Relaxed structures from a DFT study of Si on As's site at the As core of the Lomer edge dislocation in GaAs (F-43m)

They can include metastable forms and reference structures, such as a clean host or a free molecule. Learned potentials proposed many of the starting structures, and made any amorphous part.

The defect in the dipole's cell (As279Ga280Si, charge -1), relaxed in r2SCAN:
560
Lattice="19.9079 -20.1493 -2.0116 19.9108 20.1493 1.9971 0 0 16.0337" pbc="T T T"
Ga 19.942 -18 -0.005
As 22.042 -16.564 -0.008
As 18.068 -16.509 -0.006
Ga 24.432 -12.282 -0.009
Ga 20.44 -12.249 -0.007
Ga 16.544 -12.145 -0.004
Ga 12.631 -11.985 -0.001
As 26.512 -10.883 -0.01
As 18.531 -10.753 -0.006
As 22.454 -10.81 -0.009
As 10.616 -10.676 -0.004
As 14.637 -10.68 -0.006
Ga 8.632 -6.676 -0.003
Ga 12.598 -6.676 -0.005
Ga 16.498 -6.564 -0.006
Ga 20.37 -6.475 -0.008
Ga 24.383 -6.465 -0.009
Ga 28.472 -6.377 -0.012
Ga 32.581 -6.379 -0.013
As 10.614 -5.362 -0.004
As 6.726 -5.224 -0.003
As 14.503 -5.224 -0.005
As 18.356 -5.037 -0.007
As 22.32 -5.027 -0.009
As 26.36 -4.972 -0.008
As 34.695 -4.983 -0.015
As 30.525 -4.858 -0.012
Ga 9.397 -1.237 -0.004
Ga 11.832 -1.238 -0.004
Ga 5.548 -0.822 -0.001
Ga 15.679 -0.822 -0.006
Ga 1.532 -0.741 0.001
Ga 19.695 -0.742 -0.007
Ga 23.736 -0.696 -0.007
Ga 37.308 -0.695 -0.009
Ga 27.838 -0.615 -0.006
Ga 33.206 -0.618 -0.004
As 19.551 -19.403 1.997
Ga 18.289 -15.094 1.997
Ga 22.256 -15.14 1.996
As 20.328 -13.67 1.996
As 24.346 -13.736 1.995
As 16.471 -13.521 1.998
Ga 18.531 -9.36 1.998
Ga 22.457 -9.365 1.995
Ga 26.503 -9.392 1.994
Ga 10.615 -9.335 2
Ga 14.627 -9.335 1.999
As 8.606 -8.018 2.001
As 12.624 -8.017 1.999
As 16.578 -7.933 1.998
As 20.472 -7.898 1.996
As 24.466 -7.927 1.995
As 28.513 -7.874 1.994
Ga 10.614 -4.03 2
Ga 6.843 -3.863 2.001
Ga 14.387 -3.863 1.999
Ga 18.162 -3.624 1.997
Ga 22.135 -3.594 1.995
Ga 26.234 -3.51 1.995
Ga 34.822 -3.523 1.988
Ga 30.544 -3.356 1.989
As 8.79 -2.512 2
As 12.439 -2.513 2
As 5.118 -2.214 2.003
As 16.11 -2.214 1.998
As 20.05 -2.148 1.997
As 24.061 -2.117 1.997
As 36.983 -2.116 1.994
As 28.23 -2.014 2.002
As 32.828 -2.039 1.994
Ga 8.18 1.91 2.002
Ga 13.049 1.911 1.999
Ga 4.05 2.099 2.004
Ga 17.18 2.099 1.997
Ga 21.194 2.147 1.996
Ga 25.136 2.207 2
Ga 35.908 2.212 2.01
Ga 28.81 2.675 2.024
As 10.615 3.107 2
As 6.239 3.468 2.002
As 14.992 3.467 1.999
As 19.097 3.584 1.997
As 23.071 3.637 1.996
As 26.783 3.927 1.996
As 34.263 3.933 1.983
As 30.551 4.266 1.989
Ga 8.6 7.719 2.001
Ga 12.633 7.718 2
Ga 16.71 7.865 1.998
Ga 20.704 7.898 1.997
Ga 24.598 8.005 1.996
Ga 28.513 8.165 1.997
As 10.617 9.242 2
As 14.63 9.264 1.999
As 18.689 9.335 1.998
As 22.611 9.394 1.995
As 26.505 9.469 1.995
Ga 24.643 13.585 1.995
Ga 16.763 13.677 1.996
Ga 20.771 13.674 1.997
As 18.821 15.121 1.998
As 22.784 15.111 1.996
Ga 32.265 2.626 2.075
Ga 19.943 -18 3.999
As 22.042 -16.564 4
As 18.068 -16.509 4
Ga 24.432 -12.282 3.999
Ga 20.44 -12.248 4
Ga 16.544 -12.145 4.001
Ga 12.631 -11.986 4
As 26.512 -10.883 3.998
As 18.531 -10.753 4.002
As 22.454 -10.81 3.999
As 10.616 -10.676 4.004
As 14.637 -10.68 4.003
Ga 8.632 -6.676 4.005
Ga 12.597 -6.676 4.003
Ga 16.498 -6.564 4.002
Ga 20.37 -6.474 4
Ga 24.384 -6.464 3.999
Ga 28.475 -6.373 3.998
Ga 32.58 -6.375 3.997
As 10.614 -5.362 4.004
As 6.726 -5.224 4.005
As 14.503 -5.224 4.003
As 18.356 -5.037 4.001
As 22.32 -5.026 4
As 26.361 -4.971 3.998
As 34.692 -4.977 3.996
As 30.527 -4.852 3.997
Ga 9.397 -1.238 4.004
Ga 11.832 -1.238 4.004
Ga 5.55 -0.821 4.007
Ga 15.676 -0.821 4.002
Ga 1.534 -0.739 4.008
Ga 19.689 -0.741 4.001
Ga 23.723 -0.695 4
Ga 37.301 -0.68 3.995
Ga 27.827 -0.581 3.998
Ga 33.11 -0.586 3.995
As 7.748 0.529 4.006
As 13.479 0.53 4.003
As 3.676 0.695 4.008
As 17.551 0.695 4.001
As 21.58 0.746 4
As 25.609 0.812 4
As 35.404 0.811 3.994
As 29.337 1.322 3.998
Si 31.75 1.333 3.997
Ga 10.616 4.633 4.004
Ga 6.402 4.911 4.006
Ga 14.831 4.91 4.003
Ga 18.885 5.008 4.001
Ga 22.853 5.052 4
Ga 26.684 5.3 3.999
Ga 34.371 5.289 3.996
Ga 30.528 5.556 3.998
As 8.581 6.214 4.005
As 12.651 6.213 4.004
As 16.795 6.411 4.003
As 20.814 6.476 4.001
As 24.668 6.628 3.999
As 28.522 6.83 3.998
As 32.535 6.83 3.996
Ga 10.618 10.749 4.004
Ga 14.641 10.756 4.003
Ga 18.687 10.781 4.002
Ga 22.611 10.789 4
Ga 26.515 10.814 3.999
As 16.678 12.218 4.003
As 20.67 12.249 4.001
As 24.564 12.216 3.999
As 12.63 12.273 4.004
Ga 22.977 16.525 4.001
Ga 19.002 16.557 4.002
As 21.089 18.001 4.002
Ga 32.266 2.626 5.919
As 19.547 -19.403 6.003
Ga 18.288 -15.096 6.002
Ga 22.255 -15.14 6.004
As 20.327 -13.671 6.005
As 24.346 -13.736 6.003
As 16.476 -13.515 6.009
Ga 18.531 -9.36 6.005
Ga 22.457 -9.365 6.004
Ga 26.503 -9.392 6.002
Ga 10.615 -9.334 6.007
Ga 14.627 -9.335 6.006
As 8.606 -8.017 6.009
As 12.624 -8.017 6.007
As 16.578 -7.933 6.007
As 20.472 -7.898 6.005
As 24.466 -7.927 6.003
As 28.513 -7.874 6.001
Ga 10.614 -4.03 6.008
Ga 6.843 -3.863 6.009
Ga 14.386 -3.863 6.008
Ga 18.162 -3.624 6.005
Ga 22.135 -3.594 6.004
Ga 26.234 -3.51 6.001
Ga 34.821 -3.523 6.004
Ga 30.544 -3.356 6.005
As 8.79 -2.512 6.008
As 12.439 -2.513 6.009
As 5.118 -2.214 6.011
As 16.11 -2.214 6.006
As 20.05 -2.148 6.005
As 24.061 -2.117 6.002
As 36.983 -2.116 5.995
As 28.23 -2.015 5.995
As 32.828 -2.038 5.998
Ga 8.18 1.91 6.01
Ga 13.049 1.911 6.007
Ga 4.05 2.099 6.012
Ga 17.18 2.099 6.005
Ga 21.194 2.147 6.005
Ga 25.136 2.207 6
Ga 35.908 2.212 5.979
Ga 28.811 2.675 5.972
As 10.615 3.107 6.009
As 6.239 3.468 6.01
As 14.991 3.467 6.007
As 19.097 3.584 6.006
As 23.07 3.637 6.005
As 26.783 3.927 6.001
As 34.263 3.933 6.009
As 30.551 4.266 6.006
Ga 8.601 7.719 6.009
Ga 12.633 7.719 6.008
Ga 16.71 7.865 6.007
Ga 20.703 7.899 6.005
Ga 24.598 8.005 6.003
Ga 28.512 8.165 6
As 10.617 9.243 6.009
As 14.63 9.264 6.008
As 18.689 9.335 6.007
As 22.611 9.395 6.004
As 26.505 9.469 6.003
Ga 24.642 13.586 6.003
Ga 16.761 13.68 6.007
Ga 20.77 13.674 6.005
As 18.82 15.122 6.006
As 22.784 15.111 6.005
Ga 19.942 -18.003 8.007
As 22.039 -16.565 8.008
As 18.067 -16.511 8.008
Ga 24.432 -12.283 8.007
Ga 20.439 -12.249 8.009
Ga 16.546 -12.141 8.011
Ga 12.631 -11.98 8.011
As 26.511 -10.884 8.006
As 18.533 -10.751 8.011
As 22.454 -10.811 8.008
As 10.615 -10.673 8.013
As 14.638 -10.677 8.012
Ga 8.632 -6.676 8.013
Ga 12.597 -6.675 8.011
Ga 16.498 -6.564 8.011
Ga 20.37 -6.474 8.009
Ga 24.383 -6.465 8.007
Ga 28.472 -6.377 8.007
Ga 32.581 -6.379 8.006
As 10.614 -5.362 8.012
As 6.726 -5.224 8.013
As 14.503 -5.224 8.012
As 18.356 -5.037 8.009
As 22.32 -5.027 8.008
As 26.36 -4.972 8.005
As 34.695 -4.982 8.007
As 30.524 -4.858 8.006
Ga 9.397 -1.238 8.012
Ga 11.832 -1.238 8.013
Ga 5.548 -0.822 8.015
Ga 15.679 -0.822 8.01
Ga 1.532 -0.741 8.015
Ga 19.695 -0.742 8.009
Ga 23.736 -0.696 8.006
Ga 37.307 -0.695 7.999
Ga 27.837 -0.615 8.002
Ga 33.205 -0.618 7.996
As 7.747 0.529 8.014
As 13.481 0.529 8.011
As 3.673 0.695 8.016
As 17.555 0.695 8.009
As 21.588 0.745 8.008
As 25.629 0.817 8.006
As 35.418 0.821 7.993
As 29.294 1.35 7.997
As 31.78 1.367 7.998
Ga 10.616 4.633 8.013
Ga 6.401 4.911 8.014
Ga 14.831 4.91 8.011
Ga 18.885 5.008 8.01
Ga 22.854 5.052 8.008
Ga 26.685 5.301 8.001
Ga 34.373 5.304 7.999
Ga 30.528 5.571 7.994
As 8.581 6.214 8.013
As 12.651 6.213 8.012
As 16.795 6.411 8.011
As 20.815 6.475 8.01
As 24.669 6.628 8.007
As 28.519 6.835 8.007
As 32.536 6.838 8.006
Ga 10.618 10.749 8.013
Ga 14.641 10.756 8.012
Ga 18.687 10.781 8.011
Ga 22.611 10.789 8.008
Ga 26.515 10.814 8.006
As 16.678 12.218 8.012
As 20.67 12.249 8.009
As 24.563 12.216 8.007
As 12.63 12.273 8.012
Ga 22.976 16.525 8.009
Ga 19.002 16.557 8.01
As 21.088 18.002 8.008
As 19.548 -19.404 10.014
Ga 18.286 -15.098 10.014
Ga 22.254 -15.142 10.013
As 20.326 -13.673 10.013
As 24.345 -13.737 10.011
As 16.475 -13.517 10.015
Ga 18.532 -9.358 10.015
Ga 22.457 -9.365 10.012
Ga 26.502 -9.393 10.011
Ga 10.615 -9.332 10.017
Ga 14.627 -9.332 10.015
As 8.605 -8.016 10.018
As 12.624 -8.016 10.016
As 16.579 -7.931 10.015
As 20.472 -7.897 10.013
As 24.466 -7.927 10.011
As 28.512 -7.877 10.01
Ga 10.614 -4.03 10.017
Ga 6.843 -3.863 10.018
Ga 14.387 -3.863 10.016
Ga 18.162 -3.624 10.014
Ga 22.136 -3.594 10.012
Ga 26.229 -3.517 10.01
Ga 34.824 -3.521 10.008
Ga 30.532 -3.362 10.01
As 8.79 -2.512 10.017
As 12.439 -2.513 10.017
As 5.118 -2.215 10.019
As 16.111 -2.214 10.014
As 20.051 -2.148 10.013
As 24.063 -2.117 10.011
As 36.985 -2.117 10.006
As 28.23 -2.022 10.009
As 32.824 -2.024 10.007
Ga 8.179 1.91 10.018
Ga 13.049 1.91 10.015
Ga 4.048 2.098 10.02
Ga 17.181 2.098 10.014
Ga 21.196 2.146 10.012
Ga 25.136 2.204 10.01
Ga 35.913 2.203 9.999
Ga 28.799 2.679 10.002
Ga 32.259 2.678 10.006
As 10.615 3.106 10.017
As 6.237 3.468 10.018
As 14.993 3.466 10.015
As 19.099 3.583 10.014
As 23.072 3.636 10.013
As 26.775 3.932 10.009
As 34.28 3.936 10.008
As 30.529 4.281 10.008
Ga 8.6 7.719 10.018
Ga 12.633 7.718 10.017
Ga 16.71 7.865 10.015
Ga 20.704 7.898 10.013
Ga 24.599 8.005 10.011
Ga 28.511 8.168 10.009
As 10.617 9.242 10.017
As 14.63 9.264 10.016
As 18.689 9.335 10.015
As 22.611 9.394 10.012
As 26.504 9.471 10.012
Ga 24.642 13.586 10.011
Ga 16.763 13.677 10.018
Ga 20.77 13.674 10.014
As 18.82 15.122 10.014
As 22.784 15.111 10.013
Ga 19.942 -18.003 12.02
As 22.039 -16.565 12.017
As 18.067 -16.511 12.019
Ga 24.431 -12.283 12.016
Ga 20.439 -12.249 12.017
Ga 16.546 -12.141 12.019
Ga 12.631 -11.98 12.022
As 26.511 -10.884 12.015
As 18.532 -10.752 12.018
As 22.453 -10.811 12.016
As 10.615 -10.673 12.021
As 14.638 -10.677 12.019
Ga 8.632 -6.676 12.023
Ga 12.597 -6.675 12.021
Ga 16.498 -6.564 12.02
Ga 20.37 -6.474 12.017
Ga 24.382 -6.466 12.015
Ga 28.471 -6.378 12.014
Ga 32.582 -6.38 12.013
As 10.614 -5.362 12.021
As 6.726 -5.224 12.022
As 14.503 -5.224 12.02
As 18.356 -5.037 12.018
As 22.321 -5.026 12.017
As 26.36 -4.974 12.015
As 34.692 -4.977 12.013
As 30.526 -4.858 12.014
Ga 9.397 -1.237 12.021
Ga 11.832 -1.238 12.021
Ga 5.548 -0.822 12.024
Ga 15.679 -0.822 12.019
Ga 1.532 -0.742 12.025
Ga 19.695 -0.742 12.018
Ga 23.735 -0.698 12.016
Ga 37.313 -0.698 12.012
Ga 27.83 -0.619 12.015
Ga 33.224 -0.622 12.013
As 7.747 0.529 12.023
As 13.481 0.529 12.02
As 3.673 0.695 12.024
As 17.556 0.695 12.018
As 21.589 0.745 12.017
As 25.628 0.817 12.017
As 35.422 0.82 12.011
As 29.285 1.349 12.014
As 31.771 1.349 12.014
Ga 10.616 4.633 12.021
Ga 6.4 4.91 12.023
Ga 14.831 4.909 12.02
Ga 18.886 5.007 12.018
Ga 22.855 5.051 12.017
Ga 26.684 5.303 12.015
Ga 34.372 5.304 12.013
Ga 30.528 5.574 12.014
As 8.58 6.213 12.022
As 12.651 6.212 12.02
As 16.796 6.41 12.019
As 20.816 6.474 12.018
As 24.668 6.629 12.016
As 28.518 6.837 12.015
As 32.536 6.838 12.013
Ga 10.617 10.747 12.022
Ga 14.642 10.754 12.021
Ga 18.688 10.78 12.02
Ga 22.611 10.788 12.017
Ga 26.514 10.816 12.016
As 16.679 12.216 12.021
As 20.67 12.249 12.018
As 24.563 12.217 12.016
As 12.63 12.271 12.021
Ga 22.977 16.525 12.017
Ga 19.004 16.555 12.018
As 21.089 18.001 12.017
As 19.547 -19.403 14.024
Ga 18.288 -15.096 14.025
Ga 22.255 -15.141 14.022
As 20.327 -13.671 14.021
As 24.346 -13.737 14.02
As 16.476 -13.516 14.022
Ga 18.531 -9.36 14.023
Ga 22.456 -9.365 14.02
Ga 26.502 -9.393 14.019
Ga 10.615 -9.334 14.027
Ga 14.627 -9.335 14.025
As 8.606 -8.017 14.027
As 12.624 -8.017 14.025
As 16.578 -7.933 14.024
As 20.471 -7.899 14.021
As 24.466 -7.927 14.02
As 28.512 -7.877 14.019
Ga 10.614 -4.03 14.026
Ga 6.843 -3.863 14.026
Ga 14.387 -3.863 14.025
Ga 18.162 -3.624 14.022
Ga 22.136 -3.594 14.021
Ga 26.229 -3.517 14.02
Ga 34.824 -3.521 14.018
Ga 30.532 -3.362 14.018
As 8.79 -2.512 14.025
As 12.439 -2.513 14.026
As 5.118 -2.214 14.028
As 16.111 -2.214 14.023
As 20.051 -2.148 14.022
As 24.063 -2.117 14.021
As 36.986 -2.117 14.017
As 28.23 -2.022 14.02
As 32.825 -2.024 14.018
Ga 8.179 1.91 14.027
Ga 13.049 1.91 14.024
Ga 4.048 2.098 14.029
Ga 17.181 2.098 14.022
Ga 21.196 2.146 14.022
Ga 25.136 2.204 14.024
Ga 35.913 2.203 14.023
Ga 28.799 2.68 14.027
Ga 32.259 2.677 14.022
As 10.615 3.106 14.025
As 6.237 3.468 14.027
As 14.993 3.466 14.024
As 19.099 3.583 14.023
As 23.072 3.636 14.022
As 26.775 3.932 14.02
As 34.279 3.936 14.018
As 30.529 4.28 14.02
Ga 8.6 7.718 14.026
Ga 12.633 7.717 14.025
Ga 16.711 7.864 14.023
Ga 20.705 7.897 14.022
Ga 24.599 8.005 14.021
Ga 28.511 8.168 14.021
As 10.617 9.241 14.025
As 14.631 9.263 14.024
As 18.69 9.333 14.023
As 22.612 9.394 14.021
As 26.504 9.471 14.02
Ga 24.642 13.586 14.02
Ga 16.762 13.679 14.024
Ga 20.771 13.674 14.022
As 18.821 15.122 14.023
As 22.784 15.112 14.022
As 7.747 0.529 16.031
As 13.481 0.529 16.028
As 3.673 0.695 16.033
As 17.555 0.695 16.026
As 21.589 0.745 16.026
As 25.629 0.817 16.027
As 35.418 0.821 16.029
As 29.293 1.351 16.032
As 31.779 1.366 16.03
Ga 10.616 4.633 16.029
Ga 6.401 4.911 16.031
Ga 14.831 4.909 16.028
Ga 18.885 5.008 16.027
Ga 22.854 5.052 16.027
Ga 26.685 5.301 16.029
Ga 34.373 5.304 16.027
Ga 30.528 5.571 16.034
As 8.581 6.213 16.03
As 12.651 6.212 16.029
As 16.795 6.411 16.028
As 20.815 6.475 16.026
As 24.669 6.628 16.025
As 28.519 6.836 16.023
As 32.536 6.838 16.02
Ga 10.617 10.747 16.029
Ga 14.642 10.754 16.028
Ga 18.688 10.78 16.026
Ga 22.611 10.788 16.025
Ga 26.515 10.814 16.025
As 16.679 12.216 16.027
As 20.67 12.249 16.026
As 24.564 12.216 16.024
As 12.63 12.271 16.029
Ga 22.977 16.525 16.026
Ga 19.005 16.555 16.028
As 21.089 18.001 16.027
